First-principles data

| Formula | Space group | Theory | Density of states within about 0.2 eV of the Fermi level [states/eV per atom] |
|---|---|---|---|
| BaZn2Al3 | P6/mmm, #191 | DFT-LDA | 0.431 |